Ru(0001), with a full layer of H in fcc hollows, reaction Hf(MeCp)2Me(OMe) → Hf(MeCp)2(OMe)* + Me* (Hf(MeCp)2Me(OMe) = methoxo(methyl)bis(methylcyclopentadienyl)hafnium), 1.01 nm² cell by RPBE//r2SCAN+rVV10 (remark: not checked against measurements) => ΔE, separated reactants → adsorbed products 1.89 eV
TiN (100), bare, H2O adsorbed on a full inhibitor layer of butylphosphonic acid (bound by BuPO3H2 → PC4H10O3* + ½ H2; 5.6 per nm²), 1.78 nm² cell, gas at 10 Pa by transition-state theory on r2SCAN+rVV10 (remark: this method missed its lab check on layers' densities and losses; its electronic state is in doubt) => log10 of the equilibrium fractional coverage by the intact molecule at 250 °C, ignoring reactions -8.1
clean W(110) surface, reaction Hf(NMe2)4 → Hf(NMe2)3* + NMe2* (Hf(NMe2)4 = tetrakis(dimethylamido)hafnium) at a full inhibitor layer of dichlorodimethylsilane (bound by SiMe2Cl2 → SiC2H6* + 2 Cl*; 2.0 per nm²), 1.48 nm² cell by r2SCAN+rVV10 (remark: not checked against measurements; the inhibitors move aside, over an unknown barrier) => apparent activation energy relative to the separated reactants -0.06 eV, activation barrier relative to the adsorbed state 0.80 eV, shift of the transition-state energy by the inhibitor, inhibited less uninhibited surface, each at its best site 3.53 eV, ΔE, separated reactants → adsorbed products -1.01 eV
amorphous HfO2 surface bearing 6.7 OH groups per nm², tetrakis(dimethylamido)hafnium adsorbed on a full inhibitor layer of butanoic acid (bound by nPrCOOH + OH* → C4H7O2* + H2O; 5.0 per nm²), 1.19 nm² cell by r2SCAN+rVV10 (remark: one patch of a glass that a learned potential made) => minimum distance between hydrogen atoms of the molecule and hydrogen atoms of the inhibitors 2.31 angstrom, height of the precursor Hf atom above the topmost heavy atom of the undisturbed layer 2.3 angstrom, total Bader charge of the adsorbed molecule 0.02 e
NiAl (110), bare, MoF6 adsorbed, 0.92 nm² cell by r2SCAN+rVV10 (remark: the adsorbed molecule has a nearly broken bond) => nearest-neighbour distance from the molecule's F to surface Al 1.78 angstrom, nearest-neighbour distance from the molecule's Mo to surface Ni 2.45 angstrom, nearest-neighbour distance from the molecule's Mo to surface Al 3.04 angstrom, adsorption-induced elongation of the molecule's longest-stretched Mo-F bond 21 %, total Bader charge of the adsorbed molecule -2.19 e
bare Cu(111), reaction [C5H7O2]* + Ru(PhEt)(Et-chd) → [C5H7O2]Ru(PhEt)* + Et-chd (Ru(PhEt)(Et-chd) = (1-ethyl-1,4-cyclohexadiene)(ethylbenzene)ruthenium) at a full inhibitor layer of acetylacetone (enol) (bound by Hacac → C5H7O2* + ½ H2; 2.7 per nm²), less one molecule per cell,, 1.48 nm² cell by optB88-vdW//r2SCAN+rVV10 (remark: not checked against measurements; from a constrained structure, not a true saddle; the constraint may raise the top; the true top may be higher) => apparent activation energy relative to the separated reactants 0.27 eV, activation barrier relative to the adsorbed state 1.65 eV
amorphous SiO2 surface bearing 4.1 OH groups per nm², reaction O-[C3H9Si]* + Co(iPr-amd)2 → O-Co(iPr-amd)* + [C3H9Si]iPr-amd (Co(iPr-amd)2 = bis(N,N'-diisopropylacetamidinato)cobalt) at a full inhibitor layer of (dimethylamino)trimethylsilane (bound by SiMe3(NMe2) + H* → SiC3H9* + C2H7N; 2.8 per nm²), 1.45 nm² cell by ωB97M-V//r2SCAN+rVV10 (remark: not checked against measurements; a higher saddle may lie on the way; from a constrained structure, not a true saddle; one patch of a glass that a learned potential made; the slab has a lower form) => apparent activation energy relative to the separated reactants 1.53 eV, activation barrier relative to the adsorbed state 2.49 eV
GaN(0001) with 0.75 ML OH + 0.25 ML H2O on the surface Ga atoms, reaction MoCl5 → MoCl5* (in which the surface's O-H bond parts), 1.05 nm² cell, gas at 10 Pa by transition-state theory on HSE06-D3(BJ)//r2SCAN+rVV10 (remark: r2SCAN+rVV10 missed its lab check on sticking probabilities; a lower, reacted state exists; from a constrained structure, not a true saddle; includes a surface proton's move; the polar slab has an unscreened field; the product can fall back, so it assumes a further step that takes 1 s; the slab has a lower form; with estimated vibrations) => log10 of the net rate per site in s⁻¹ at 150 °C, ignoring competing reactions -6.4, log10 of the net rate per site in s⁻¹ at 250 °C, ignoring competing reactions -4.5, log10 of the net rate per site in s⁻¹ at 350 °C, ignoring competing reactions -3.9, log10 of the net rate per site in s⁻¹ at 450 °C, ignoring competing reactions -4.1
clean p(2×2)-reconstructed Si0.5Ge0.5(100) surface with asymmetric dimers, Si3H8 adsorbed, 1.22 nm² cell by r2SCAN+rVV10 (remark: one random arrangement of the alloy) => nearest-neighbour distance from the molecule's H to surface Si 1.79 angstrom, adsorption-induced elongation of the molecule's longest-stretched Si-H bond 5 %
Cl-terminated Si(100)-(2×1), one Cl per surface dimer atom, reaction Cl* + Hf(NEtMe)4 → NEtMe* + HfCl(NEtMe)3 (Hf(NEtMe)4 = tetrakis(ethylmethylamido)hafnium), 1.18 nm² cell, gas at 10 Pa by transition-state theory on HSE06-D3(BJ)//r2SCAN+rVV10 (remark: r2SCAN+rVV10 missed its lab check on sticking probabilities; a lower path may exist; an electron probably moves on adsorption; crowded by its periodic images) => activation energy of the reaction from the adsorbed state, from the local Arrhenius slope at 250 °C 1.45 eV, decadic logarithm of the rate coefficient in s⁻¹ for reaction out of the adsorbed state at 250 °C -3.6
amorphous RuO2 film on Ru(0001) bearing 3.8 OH/nm² (model of the native oxide on Ru), reaction O-H* + HfCp2Cl2 → O-Hf(C5H5)2Cl* + HCl (HfCp2Cl2 = dichlorobis(cyclopentadienyl)hafnium), 1.57 nm² cell, gas at 10 Pa by transition-state theory on optB88-vdW//r2SCAN+rVV10 (remark: r2SCAN+rVV10 missed its lab check on sticking probabilities; a lower path may exist; its electronic state is in doubt; one patch of a glass that a learned potential made) => log10 of the reverse rate constant in s⁻¹ at 250 °C 9.7, log10 of the reactive sticking probability at 250 °C 0.0
amorphous WO3 with 4.1 OH per nm² (a model of tungsten's native oxide), carrying the product of O-H* + Ru(EtCp)(dmpd) → O-Ru(EtCp)* + Hdmpd, H2 adsorbed, 1.46 nm² cell by transition-state theory on optB88-vdW//r2SCAN+rVV10 (remark: not checked against measurements; one patch of a glass that a learned potential made; the precursor's own reaction is doubtful) => Arrhenius activation energy of molecular desorption at 250 °C 0.26 eV, log10[k_des,mol (s⁻¹)] at 150 °C 12.3, log10[k_des,mol (s⁻¹)] at 250 °C 12.9
hexagonal-phase La2O3(0001) hydroxylated to 10.0 OH groups/nm², tricarbonyl(trimethylenemethane)ruthenium adsorbed on a full inhibitor layer of butanethiol (bound by BuSH + OH* → C4H9S* + H2O; 5.8 per nm²), less one molecule per cell,, 1.20 nm² cell by r2SCAN+rVV10 (remark: the slab has a lower form; the surface has many forms, and lower ones may exist) => minimum distance between hydrogen atoms of the molecule and hydrogen atoms of the inhibitors 2.23 angstrom, height of the precursor Ru atom above the topmost heavy atom of the undisturbed layer 1.6 angstrom, total Bader charge of the adsorbed molecule -0.01 e
clean distorted cubic-phase TaN(100), reaction Ru(EtCp)2 → C14H17Ru* + H* (by C-H scission, on the surface's metal atoms; Ru(EtCp)2 = bis(ethylcyclopentadienyl)ruthenium), 1.54 nm² cell by rev-vdW-DF2//r2SCAN+rVV10 (remark: not checked against measurements; a structure isn't fully relaxed; its electronic state is in doubt; the ideal slab's distortion is peculiar to this cell) => reaction energy before product desorption, relative to the separated reactants, with the surface annealed -1.75 eV
H-terminated Ge(100)-(2×1), one H per surface dimer atom, reaction Ge-H* + RuO4 → Ge-(RuO4·H)*, 1.28 nm² cell, gas at 10 Pa by transition-state theory on optB88-vdW//r2SCAN+rVV10 (remark: r2SCAN+rVV10 missed its lab check on sticking probabilities; a lower path may exist; the path was followed in a higher electronic state) => log10 of the reverse rate constant in s⁻¹ at 250 °C -4.3, log10 of the reactive sticking probability at 250 °C 0.0
a-Si3N4 surface bearing 4.3 NH2 groups and 4.3 NH groups per nm², reaction N-H* + MoCl5 → N-MoCl4* + HCl at a full inhibitor layer of phenol (bound by phenol → C6H5O* + H*; 1.7 per nm²), 1.16 nm² cell by r2SCAN+rVV10 (remark: not checked against measurements; its edge-sharing tetrahedra may be unusually reactive; one patch of a glass that a learned potential made; the slab has a lower form) => apparent activation energy relative to the separated reactants -0.56 eV, activation barrier relative to the adsorbed state 1.02 eV, shift of the transition-state energy by the inhibitor, inhibited less uninhibited surface, each at its best site 0.44 eV, ΔE, separated reactants → adsorbed products -1.02 eV, E(separated products) − E(separated reactants) -0.55 eV
clean Co(0001) surface, reaction Ru(tmm)(CO)3 → Ru(tmm)(CO)2* + CO* (Ru(tmm)(CO)3 = tricarbonyl(trimethylenemethane)ruthenium) at a full inhibitor layer of butanal (bound by butanal → C4H7O* + ½ H2; 6.1 per nm²), 1.47 nm² cell, gas at 10 Pa by transition-state theory on optB88-vdW//r2SCAN+rVV10 (remark: not checked against measurements; from a constrained structure, not a true saddle; the inhibitors move aside, over an unknown barrier; with estimated vibrations) => decadic logarithm of the rate coefficient in s⁻¹ for reaction out of the adsorbed state at 250 °C -45.9
wurtzite CoO(0001) with 5.7 bridging OH per nm² (a model of cobalt's native oxide), carrying the product of Ru(tmm)(CO)3 → C7H5O3Ru* + H* (by C-H scission, and then H2O leaves to the gas, taking the surface's OH with it), H2 adsorbed, 1.40 nm² cell by HSE06-D3(BJ)//r2SCAN+rVV10 (remark: not checked against measurements; the precursor's own reaction is doubtful) => adsorption energy for molecular (undissociated) adsorption, negative if favourable -0.16 eV
clean Ir(111) surface, reaction Ru(tmm)(CO)3 → C7H5O3Ru* + H* (by C-H scission; Ru(tmm)(CO)3 = tricarbonyl(trimethylenemethane)ruthenium) at a full inhibitor layer of aniline (bound by aniline → aniline*; 1.3 per nm²), less one molecule per cell,, 1.59 nm² cell, gas at 10 Pa by transition-state theory on optB88-vdW//r2SCAN+rVV10 (remark: not checked against measurements; with estimated vibrations) => activation energy of the reaction from the adsorbed state, from the local Arrhenius slope at 250 °C 0.09 eV, decadic logarithm of the rate coefficient in s⁻¹ for reaction out of the adsorbed state at 250 °C 12.2, log10 of the reverse rate constant in s⁻¹ at 250 °C 9.3, log10 of the reactive sticking probability at 250 °C 0.0
hydroxylated rutile SnO2(110) carrying 4.7 terminal OH per nm² and 4.7 bridging OH per nm², reaction O-H* + MoCl5 → O-MoCl4* + HCl at a full inhibitor layer of (dimethylamino)trimethylsilane (bound by SiMe3(NMe2) + H* → SiC3H9* + C2H7N; 2.3 per nm²), less one molecule per cell,, 1.29 nm² cell, gas at 10 Pa by transition-state theory on r2SCAN+rVV10 (remark: not checked against measurements; sensitive to the slab's thickness; with estimated vibrations) => log10 of the net rate per site in s⁻¹ at 250 °C, ignoring competing reactions 4.1, log10 of the net rate per site in s⁻¹ at 400 °C, ignoring competing reactions 3.7, log10 of the net rate per site in s⁻¹ at 550 °C, ignoring competing reactions 3.1
clean Mo(110) surface, reaction InMe3 → InMe2* + Me* (InMe3 = trimethylindium) at a full inhibitor layer of butanethiol (bound by BuSH → C4H9S* + ½ H2; 5.9 per nm²), 1.54 nm² cell, gas at 10 Pa by transition-state theory on r2SCAN+rVV10 (remark: not checked against measurements; from a constrained structure, not a true saddle; the inhibitors move aside, over an unknown barrier; the top may be a constrained point on the way into the layer; with estimated vibrations) => activation energy of the reaction from the adsorbed state, from the local Arrhenius slope at 250 °C 2.47 eV, log10 A (s⁻¹), reaction from the adsorbed state, 250 °C 12.1, decadic logarithm of the rate coefficient in s⁻¹ for reaction out of the adsorbed state at 250 °C -11.7, log10 of the reverse rate constant in s⁻¹ at 250 °C 4.5, log10 of the site-normalised forward rate (s⁻¹) at 250 °C, reverse step neglected -20.4
hydroxylated monoclinic ZrO2(-111), with 4.5 bridging OH per nm², reaction O-H* + Ru(EtCp)(dmpd) → O-Ru(EtCp)* + Hdmpd (Ru(EtCp)(dmpd) = (2,4-dimethylpentadienyl)(ethylcyclopentadienyl)ruthenium), 1.33 nm² cell, gas at 10 Pa by transition-state theory on r2SCAN+rVV10 (remark: this method missed its lab check on sticking probabilities) => activation energy of the reaction from the adsorbed state, from the local Arrhenius slope at 250 °C 1.45 eV, log10 A (s⁻¹), reaction from the adsorbed state, 250 °C 14.2, decadic logarithm of the rate coefficient in s⁻¹ for reaction out of the adsorbed state at 250 °C 0.2, log10 of the reverse rate constant in s⁻¹ at 250 °C 5.6, log10 of the reactive sticking probability at 250 °C -8.9